First-principles data

crystal  space group  system  functional  QP energy gap E$_g$ from HSE06-based G0W0 [eV]  smallest same-spin direct gap from G0W0 on top of HSE06 [eV]  spin splitting of the conduction band edge (HSE06+G0W0) [eV]  exchange splitting of the valence band maximum from G0W0 on top of HSE06 [eV]
AgNiF3  R-3c  start: HSE06  G₀W₀@HSE06  5.86  5.94  0.00  0.00
FeCrF$_6$  R-3, no. 148  start: HSE06  G₀W₀@HSE06  5.99  6.00  2.39  1.68